Computed values

We ran DFT-r2SCAN on FeGe10 (P-3m1) and found that its formation enthalpy is 0.15 eV/atom.
We ran DFT-PBE on Co3Fe5 (Im-3m) and found that its crystallographic density Dx is 8.21 g/cm3, its energy above the lowest-energy combination of other phases is -7 meV atom⁻¹, its atomization energy per atom is 5.02 eV/atom and its electronic density of states at the Fermi level N(EF) is 0.36 per eV per atom.
We ran DFT-r2SCAN on U3Ni20B6 (Fm-3m) (remark: the magnetic order is undecided) and found that its largest atom-resolved magnetic moment is 1.25 Bohr magnetons, its magnetic polarization J is 0.14 T and its magnitude of the spin polarisation P at the Fermi energy is 13 %.
We ran r²SCANh on PbAlSrH (P3m1) and found that its calculated energy band gap is 1.06 eV.
When bismuth oxyselenide (P-3m1) is calculated with DFT-r2SCAN, the crystallographic density Dx is 9.05 g/cm3, the energy above the lowest-energy combination of other phases is 72 meV atom⁻¹ and the atomization energy per atom is 3.53 eV/atom.
When Mn2LuB2 (I4/mmm) is calculated with DFT-r2SCAN, the crystallographic density Dx is 8.70 g/cm3, the energy above the lowest-energy combination of other phases is 24 meV atom⁻¹, the atomization energy per atom is 5.08 eV/atom and the electronic density of states at the Fermi level N(EF) is 0.40 per eV per atom.
We ran DFT-r2SCAN on Pt2ZrY2 (P4/mbm) and found that its formation enthalpy is -1.02 eV/atom.
We ran DFT-r2SCAN on MnCr5S8 (I-4m2) and found that its average volume per atom is 18.2 Å³ per atom.